Simulation summary

zinc-blende AlAs (space group F-43m), interstitial Fe, neutral, 2 unpaired electrons by GGA-PBEsol → direction-independent on-site spring constant k of iron 3.7 eV/Å²
3C-SiC, Fe_{Si} center, q = -1, 5 unpaired spins by r2SCAN meta-GGA → direction-independent on-site spring constant k of iron 17.5 eV/Å²
c-In₂O₃, Feᵢ center, q = +3, 5 unpaired spins by HSE06 hybrid DFT → minimum principal value of the onsite force-constant tensor Φii of the iron atom 13.4 eV/Å², middle eigenvalue of the on-site force-constant matrix of Fe 13.4 eV/Å², maximum principal value of the onsite force-constant tensor Φii of the iron atom 15.3 eV/Å²
ZnInGaO₄ (space group #160), Fe_{Zn} center, ordered model, q = +2, spin moment 4 μB by r2SCAN meta-GGA → minimum principal value of the onsite force-constant tensor Φii of the iron atom 20.4 eV/Å², middle eigenvalue of the on-site force-constant matrix of Fe 20.4 eV/Å², maximum principal value of the onsite force-constant tensor Φii of the iron atom 28.0 eV/Å²
diamond (C), Feᵢ center, q = -2 by r2SCAN meta-GGA → minimum principal value of the onsite force-constant tensor Φii of the iron atom 39.5 eV/Å², middle eigenvalue of the on-site force-constant matrix of Fe 56.2 eV/Å², maximum principal value of the onsite force-constant tensor Φii of the iron atom 81.0 eV/Å²
zinc-blende InP, Fe_{In} center, q = -1, 4 unpaired spins by r2SCAN meta-GGA → minimum principal value of the onsite force-constant tensor Φii of the iron atom 7.5 eV/Å², middle eigenvalue of the on-site force-constant matrix of Fe 7.7 eV/Å², maximum principal value of the onsite force-constant tensor Φii of the iron atom 7.7 eV/Å²
β-Si₃N₄ (space group #176), Fe_{Si} center, q = -1, 5 unpaired spins by r2SCAN meta-GGA → minimum principal value of the onsite force-constant tensor Φii of the iron atom 20.6 eV/Å², middle eigenvalue of the on-site force-constant matrix of Fe 23.1 eV/Å², maximum principal value of the onsite force-constant tensor Φii of the iron atom 27.4 eV/Å²
w-AlN, Fe_{Al} center, q = -1, 4 unpaired spins by HSE06 hybrid DFT → minimum principal value of the onsite force-constant tensor Φii of the iron atom 5.0 eV/Å², middle eigenvalue of the on-site force-constant matrix of Fe 12.6 eV/Å², maximum principal value of the onsite force-constant tensor Φii of the iron atom 20.4 eV/Å²
c-Si, Fe_{Si} center, -1 charge state with 1 unpaired e⁻ by r2SCAN meta-GGA (remark: rough, as its electronic state depends on the k-points) → minimum principal value of the onsite force-constant tensor Φii of the iron atom 12.9 eV/Å², middle eigenvalue of the on-site force-constant matrix of Fe 12.9 eV/Å², maximum principal value of the onsite force-constant tensor Φii of the iron atom 16.2 eV/Å²
alpha-Al₂O₃ (space group #167), Fe_{Al} center, q = +2, 3 unpaired spins by GGA-PBEsol → minimum principal value of the onsite force-constant tensor Φii of the iron atom 31.0 eV/Å², middle eigenvalue of the on-site force-constant matrix of Fe 34.4 eV/Å², maximum principal value of the onsite force-constant tensor Φii of the iron atom 34.4 eV/Å²
cassiterite (SnO₂), Fe_{Sn} center, q = +1, 3 unpaired spins by GGA-PBEsol (remark: sensitive to a small gap between the defect's levels) → minimum principal value of the onsite force-constant tensor Φii of the iron atom 18.3 eV/Å², middle eigenvalue of the on-site force-constant matrix of Fe 20.4 eV/Å², maximum principal value of the onsite force-constant tensor Φii of the iron atom 29.2 eV/Å²
BN (space group F-43m), Fe on B's site, neutral, 5 unpaired electrons by HSE06 hybrid DFT (remark: one k-point may split these falsely by several percent) → minimum principal value of the onsite force-constant tensor Φii of the iron atom 36.1 eV/Å², middle eigenvalue of the on-site force-constant matrix of Fe 36.1 eV/Å², maximum principal value of the onsite force-constant tensor Φii of the iron atom 36.2 eV/Å²